DFT results

Task: estimate the HSE result for BaSrAl4O8 [P1, no. 1].
Answer: volume 14.4 A^3/atom